compound; symmetry; system; method; remark; result
gas-phase dissociation Al(OAc)3⁻ (rearranged) → Al(OAc)2 + OAc⁻; -; -; ωB97M-V//ωB97X-D3(BJ); "not checked against measurements; the ion is at best metastable"; dissociation energy at 0 K 2.38 eV
O(2×1)/Mo(110) with threefold-hollow adsorption at θ_O = 0.5; -; N atom (bonded to O, and to 3 Mo of the surface) of intact adsorbed NO, 0.89 nm⁻² coverage; PBEsol ΔSCF on r2SCAN+rVV10 geometries; a bond of the surface opens; N 1s BE (vs. EF, one-point calibration to experiment) 398.52 eV
Mo(N(CH3)2)4 adsorbed on Si-terminated tetragonal MoSi2(112) precovered with 15.7 Si per nm²; -; 1.65 nm² of surface per periodic cell; rev-vdW-DF2; "the surface itself rearranges; the layer rearranges into a lower form than its reference; an adsorbed state may be short-lived; the search may have missed a lower arrangement of the layer; the layer is metastable"; "net atoms-in-molecules (AIM) charge of the adsorbate -0.70 e; work function change upon adsorption, ΔΦ -1.38 eV; top harmonic vibrational frequency of the adsorbed species 3067 1/cm"
gaseous RuHCl3; -; name: trichlorohydridoruthenium; ωB97M-V//ωB97X-D3(BJ); a ground state's spin is unsure; electronic energy of the triplet state with respect to the singlet state 0.08 eV
the gas-phase dissociative electron attachment e⁻ + MoFCl4 → MoCl4 + F⁻; -; -; r2SCAN-D4//ωB97X-D3(BJ); not checked against measurements; 0 K thermochemical threshold energy 0.29 eV
ordered Hf₀.₅Zr₀.₅O₂; #7; iron hopping between interstitial positions, an ordered alloy, path: the lowest for long-range travel along one line, charge 0; r2SCAN meta-GGA; "a rival form or path lies close; the supercell may bias an open shell's anisotropy; not checked against measurements"; "strain derivative of the migration barrier for biaxial strain in the (001) plane (tensile positive) -87 meV/%; change in migration barrier per unit tensile strain, uniaxial stress along [100] -55 meV/%"
monoclinic zirconia; -; nitrogen interstitial defect, lowest formation energy configuration for each q; DD-r2SCAN; not checked against measurements; "(2+/+) CTL above the VBM 2.49 eV; linear pressure coefficient of ε(+2/+1) − E_VBM -12 meV/GPa; pressure coefficient of EC − ε(+2/+1) 14 meV/GPa"
SiH₂F(a) → SiH₂(a) + F(a) on CoSi(100)-Co/Si; -; -; rev-vdW-DF2; this method missed its lab check; forward barrier Ea,fwd, referenced to the adsorbed reactant 0.50 eV
gas-phase dissociative electron attachment e⁻ + AlMe2(PH3) → AlMe(PH3) + CH3⁻; -; -; B2GP-PLYP-D3(BJ)//ωB97X-D3(BJ); not checked against measurements; 0 K thermochemical threshold energy 2.18 eV
polar orthorhombic (Pca21) Hf0.5Zr0.5O2 with Sc on 6.25% of the cation sites and compensating vacancies on 1.56% of the O sites; -; (001) film at +3% biaxial strain, one quasi-random Hf15Zr15Sc2O63 cell, single domain, axis 1 the long one and 3 along the polarization as counted from fluorite; r2SCAN+rVV10; not checked against measurements; "elastic constant C11 171 GPa; elastic constant C22 340 GPa; elastic constant C33 335 GPa; elastic constant C23 98 GPa; elastic constant C13 48 GPa; elastic constant C12 33 GPa"
Si(100)-(2×1), with one H on each dimer atom, carrying the product of Si-H* + MoCl5 → Si-MoCl4* + HCl; -; reaction MoCl4* + H2 → MoHCl3* + HCl, cell footprint 1.18 nm²; r2SCAN+rVV10; -; length of the new Mo-H bond in the product 1.66 Å
Rh(111) with adsorbed cyclo-CH(CH₂CH₃)CH₂CH₂CH₂CH₂; -; -; detailed balance with unit sticking on optB88-vdW//rev-vdW-DF2; the same calculation in rev-vdW-DF2 missed its lab check on binding energies; "log10(k_des/s⁻¹) at 200 °C 6.1; log10(k_des/s⁻¹) at 300 °C 7.9; log10(k_des/s⁻¹) at 400 °C 9.2"
wurtzite BeO; P63mc; In on Be's site, charge +1, no free-carrier scattering, 1e20 defects/cm³, averaged over directions; PBEsol (partly with r2SCAN force constants) + T-matrix and Boltzmann transport; "the same calculation in r2SCAN missed its lab check on dopants that give free carriers; the defect's scattering is probably a little low; from a small supercell, whose images affect the defect strongly"; "thermal conductivity (lattice part, 200 K) 183 W/(m·K); thermal conductivity (lattice part, 400 K) 131 W/(m·K); thermal conductivity (lattice part, 600 K) 95.5 W/(m·K)"
bare W(110) surface; -; "reaction MoOF4 → MoF4* + O* at a full inhibitor layer of aniline (bound by aniline → C6H6N* + ½ H2; 2.0 per nm²), less one molecule per cell,, 1.48 nm² periodic slab, gas held at 10 Pa"; transition-state theory on optB88-vdW//r2SCAN+rVV10; "not checked against measurements; with estimated vibrations"; "base-10 logarithm of the per-site net rate in s⁻¹ at 250 °C, assuming no competing reactions 4.2; base-10 logarithm of the per-site net rate in s⁻¹ at 400 °C, assuming no competing reactions 4.1; base-10 logarithm of the per-site net rate in s⁻¹ at 550 °C, assuming no competing reactions 3.9"
gas-phase dissociative electron attachment e⁻ + BCl(OEt) → BCl + OEt⁻; -; -; ωB97M-V//ωB97X-D3(BJ); not checked against measurements; 0 K thermochemical threshold energy 2.44 eV
C at an interstitial site near the interface between (112̄0)-oriented 4H-SiC and its SiO₂ overlayer; -; 0.9 Å into the amorphous SiO2 from interface 1, bonded to 1 C + 1 O at charge +2, bonded to 1 O at charge -2, Fermi level at the VBM of 4H-SiC, against graphite; HSE06 hybrid DFT; "one site in one model; includes a wider rearrangement of the stack; the defect moves or rebonds away from this site; not converged with the cell's size; its depth differs with its charge; not checked against measurements"; "formation energy of the defect with charge q = -1 4.98 eV; formation energy of the defect with charge q = -2 7.64 eV"
amorphous Si3N4 with 4.3 NH2 and 4.3 NH per nm², carrying the product of Ru(dmbd)(CO)3 → Ru(dmbd)(CO)2* + CO; -; reaction Ru(dmbd)(CO)2* + H2 → RuH(CO)2(dmbd·H)*, 1.16 nm² cell; ωB97M-V//r2SCAN+rVV10; "not checked against measurements; a higher saddle may lie on the way; its edge-sharing tetrahedra may be unusually reactive; one patch of a glass that a learned potential made; the slab has a lower form"; "activation barrier from the adsorbed state 0.97 eV; ΔETS (vs. separated reactants) 0.87 eV"
monoclinic gallium oxide; -; oxygen divacancy, 3-fold Ga-coordinated O site (mean distance 1.91 Å) and 3-fold Ga-coordinated O site (mean distance 1.87 Å), total magnetic moment 0 μB for q = +2 and 1 μB for q = +1; HSE06 hybrid DFT; "one charge is never the lowest (negative U); the host also self-traps holes; such values missed their lab check"; full width at half maximum of the emission band at 0 K for hole capture at charge +1 0.47 eV
glassy InGaZnO₄; -; O atom (bonded to 1 In and 2 Ga at 1.81 to 2.18 Å), quenched structure 3, no defects; HSE06 on r2SCAN geometries; "such values missed their lab check; a learned potential made the glass"; oxygen-17 quadrupolar coupling C_Q 5.73 MHz
Ru thermal ALD process [RuCl₂(CO)₃]2/Si₂H₆ on Ru(0001); -; doses: 10 Pa for 2 s then 100 Pa for 10 s, with 5 s purges; a mean-field microkinetic model on optB88-vdW//rev-vdW-DF2 (worse than guessing on published processes); "this model missed its lab check; the model has no sink for the precursor's carbon, so any that stays limits growth; some by-products' volatility is assumed; self-limited growth, with solid SiO2 favoured"; net Ru gain per ALD cycle at a substrate temperature of 100 °C 11 atoms/nm²
a free-standing (0001) film of 8 cation layers cut from α (corundum, R-3c) Al2O3; -; indexed on a 4.8 × 4.8 × 13.0 Å cell, in-plane lattice relaxed, with areas as cut, bare; r2SCAN+rVV10; "not checked against measurements; the k-mesh can miss a band edge"; "IP (average of both sides) 6.82 eV; mean electron affinity of the two faces 1.28 eV; calculated Eg (counting any surface states) 5.55 eV"
the gas-phase dissociation GeH2(PH3)⁻ (in loosely held pieces) → GeH(PH3) + H⁻; -; -; ωB97M-V//ωB97X-D3(BJ); not checked against measurements; dissociation energy at 0 K 2.57 eV
gaseous SiH2(C2H4)⁺; -; doublet, cation of: (ethylene)dihydridosilicon; ωB97X-D3(BJ); -; "Si–H distance (center to ligand) 1.464 Å; Si–C distance (center to ligand) 1.991 Å; C2H4-Si-H angle 118 degrees; H–Si–H interatomic angle 123 °"
amorphous In-Ga oxide (In:Ga = 1:5); -; "H that isn't a hydroxyl's at interstitial H (charge 0; with a neutral H atom or a hole on O)"; HSE06 on r2SCAN geometries; "not checked against measurements; a learned potential made the glass; such forms are almost never the stable ones; most sites aren't minima in HSE06"; "mean ¹H A_iso over 5 sites 1248 MHz; lowest isotropic hyperfine constant of ¹H across 5 sites 1111 MHz; maximum isotropic ¹H hyperfine coupling constant over 5 sites 1347 MHz; standard deviation (1σ) of the ¹H isotropic hyperfine coupling constant over 5 sites 91 MHz"
bare TiN(100); -; "reaction [C4H4N]* + Ru(EtCp)2 → EtCp* + [C4H4N]Ru(EtCp)* (Ru(EtCp)2 = bis(ethylcyclopentadienyl)ruthenium) at a full inhibitor layer of pyrrole (bound by pyrrole → C4H4N* + ½ H2; 3.9 per nm²), 1.78 nm² cell, gas at 10 Pa"; transition-state theory on optB88-vdW//r2SCAN+rVV10; "not checked against measurements; from a constrained structure, not a true saddle; the constraint may raise the top; the product can fall back, so it assumes a further step that takes 1 s; with estimated vibrations"; "base-10 logarithm of the per-site net rate in s⁻¹ at 150 °C, assuming no competing reactions -28.1; base-10 logarithm of the per-site net rate in s⁻¹ at 250 °C, assuming no competing reactions -25.4; base-10 logarithm of the per-site net rate in s⁻¹ at 350 °C, assuming no competing reactions -23.5"
second transition state in the aqueous cleavage of the Si-O bond of Si(CH3)(OH)2-OSi(OH)3 (a cluster model of a low-k organosilicate) by water; -; "3 further explicit waters, in pure water, associative path; at this point: Si-O breaks and H transfer"; ωB97M-V/SMD//B3LYP-D4; -; "Si(central)–O(leaving) Wiberg index 0.34; intrinsic atomic orbital partial charge on the central silicon atom 1.78 e; net atomic charge of the leaving O from IAO population analysis -0.96 e"
gaseous RuO2I⁺; -; triplet, cation of: iododioxoruthenium; ωB97X-D3(BJ); a ground state's spin is unsure; "Ru partial atomic charge (Hirshfeld) 0.88 e; Hirshfeld (stockholder) charge of each O atom -0.16 e; I partial atomic charge (Hirshfeld) 0.44 e; Hirshfeld ρs(Ru) 0.98; Hirshfeld spin population on each O atom 0.13; Hirshfeld ρs(I) 0.77"
TiAlN₂ (titanium aluminum nitride); #141; vacancy-mediated migration of platinum, ordered alloy, substitutional on the N site, paired with a N vacancy; RPBE on r2SCAN geometries; the same calculation in r2SCAN missed its lab check; activation energy of diffusion at a fixed vacancy concentration 2.35 eV
tetragonal (P42/nmc) ZrO2 with Y on 6.25% of the cation sites and Nb on 6.25% of the cation sites; -; clamped to the polar phase's (001) plane at 0% biaxial strain, in its own lowest orientation, one quasi-random Zr28Y2Nb2O64 cell; r2SCAN+rVV10; this method missed its lab check; energy relative to the polar orthorhombic Pca2_1 film 16.2 meV per formula unit
Si₂₈B₂₄N₅₄C₈H₁₀ model of amorphous SiBCN with 8 at.% hydrogen; -; reaction B-C + NH3 → B-NH2 + H-C of one molecule with one B-C bond, at one 1.57 Å bond picked as typical, with the attacked B bonded to 2 N and 1 C, and the leaving C to 2 B and 2 Si at angles of 108°, 113° and 114° to the bond, in the product; r2SCAN+rVV10; the glass is a bond-switching model; "d(B–C) between the attacked and leaving atoms 2.73 Å; separation between the B under attack and the incoming molecule's N 1.38 Å; d(N_molecule–H_transferred) 2.42 Å; interatomic distance between the departing C and the migrating H 1.07 Å"
aluminum (Al); #225; boron hopping between interstitial positions; r2SCAN+rVV10 + harmonic transition-state theory on rescaled r2SCAN geometries and vibrations; the same calculation in r2SCAN missed its lab check on diffusivities; "log10 of the diffusion coefficient in m²/s at 100 °C -19.8; log10 of the diffusion coefficient in m²/s at 400 °C -13.5; log10 of the diffusion coefficient in m²/s at 800 °C -10.5; apparent activation energy of the diffusion coefficient at 400 °C 1.06 eV; base-10 logarithm of the Arrhenius prefactor for diffusion in m²/s at 400 °C -5.6"
molybdenum disulfide (MoS₂); -; recoiling S atom, 2H form, one trajectory with 8.29 eV transferred to an atom bound to 3 molybdenum atoms, supercell of 150 atoms at 0 K on the r2SCAN+rVV10 lattice, initial momentum approx. 3° off [0001̄] and 128° off the direction toward a bonded neighbour, its line passing 0.2 Å from the Mo site 4.7 Å further on; r2SCAN molecular dynamics; -; "E_pot(t = 4.52 fs) − E_pot(perfect crystal) 0.62 eV; E_pot(t = 6.17 fs) − E_pot(perfect crystal) 1.04 eV; E_pot(t = 7.87 fs) − E_pot(perfect crystal) 1.51 eV; E_pot(t = 11.47 fs) − E_pot(perfect crystal) 2.54 eV; E_pot(t = 17.52 fs) − E_pot(perfect crystal) 4.13 eV; E_pot(t = 27.79 fs) − E_pot(perfect crystal) 6.17 eV"